Calculated properties

According to HSE06, a Si vacancy near the interface of SiO$_{2}$ on the polar faces of 4H-SiC (model 4) (4H-SiC(000-1)/SiO$_{2}$, C face, interface 2, 6.4 Å inside the SiC, site coordination 4 C) (remark: one site in one model; this method missed its lab check) has a transition level above valence band of amorphous SiO2 (-2/-3) of 5.35 eV and a transition level below conduction band of amorphous SiO2 (-2/-3) of 2.12 eV.
According to HSE06, a near-interface H_i at the GaN(1-100)/SiO$_{2}$ interface (depth of 4.6 Å in amorphous SiO$_{2}$ from interface 1, 1 O neighbor(s) in charge state +1, 1 Si neighbor(s) in charge state -1) (remark: one site in one model; one charge is only metastable; its depth differs with its charge; this method missed its lab check) has a transition level above valence band of amorphous SiO2 (+1/-1) of 4.62 eV and a transition level below conduction band of amorphous SiO2 (+1/-1) of 2.85 eV.